First-principles data

r2SCAN+rVV10 run on PtS2Se2Ti (C2/m, no. 12) finished: formation enthalpy = -0.87 eV per atom
MACE-MPA-0 (machine-learned potential) run on Ge3HfO12Sr4 (P-1, no. 2) finished: formation enthalpy = -2.67 eV per atom
MACE-MPA-0 (machine-learned potential) run on AgBrCs2 (R3m, no. 160) finished: formation enthalpy = -0.89 eV per atom
BLYP run on Ca2Ga3Zn (Cm, no. 8) (remark: doubtful: it includes the strain energy of another functional's geometry) finished: formation enthalpy = -0.47 eV per atom
HSE06 run on TaPtCu (P-6m2) finished: formation enthalpy = -0.45 eV per atom
rSCAN run on InAl5AsSb5 (P3m1) (remark: doubtful: it includes the strain energy of another functional's geometry) finished: formation enthalpy = -0.32 eV per atom
MACE-MPA-0 (machine-learned potential) run on antiperovskite InNNi3 finished: formation enthalpy = -0.10 eV per atom
HSE06 run on TaMo6 (R-3m) finished: formation enthalpy = -0.09 eV per atom
LDA run on Sc4AsSb2Bi (P2/m) (remark: doubtful: it includes the strain energy of another functional's geometry) finished: formation enthalpy = -1.02 eV per atom
rVV10 run on ordered Hf0.25Zr0.75F2 (R3m, no. 160) finished: formation enthalpy = -2.94 eV per atom
SevenNet-0 (machine-learned potential) run on C2TiW (R3m, no. 160) finished: formation enthalpy = -0.46 eV per atom
PBEsol run on Al2RhV5 (P-4m2, no. 115) finished: formation enthalpy = -0.34 eV per atom